First-principles data

Compound & Theory & Remark & (0/-) acceptor level above the valence band [eV] & (0/-) acceptor level below the conduction band [eV] & Vacuum-referenced (0/-1) charge transition level [eV] & (-/2-) double acceptor level above the valence band [eV] & (-/2-) double acceptor level below the conduction band [eV] & Vacuum-referenced (-1/-2) charge transition level [eV] \\
\hline
Ge-vacancy defect in suspended monolayer GeS with the puckered, black-phosphorus-like structure & r²SCAN+rVV10 & one charge is never the lowest in HSE06 (negative U); such values missed their lab check & 1.25 & 0.73 & -4.09 & 1.43 & 0.55 & -3.91 \\